Calculated properties

compound; case; theory; remark; oxygen-17 quadrupolar coupling C_Q [MHz]; electric field gradient asymmetry parameter
amorphous-phase InGaZnO4; "O atom (neighbours Ga at 1.85 Å (which has 4 O), Zn at 2.00 Å (4 O), In at 2.09 Å (6 O), Zn at 2.14 Å (5 O); 2.42 Å from the defect) at interstitial H (charge -1; as H on metal; nearest metals Zn at 1.6 Å, Zn at 1.7 Å, Ga at 2.5 Å, Ga at 2.8 Å and In at 3.5 Å)"; HSE06 on r2SCAN geometries; "such values missed their lab check; a learned potential made the glass; usually not the lowest form at this charge; includes a lasting rearrangement of the glass"; -2.56; 0.25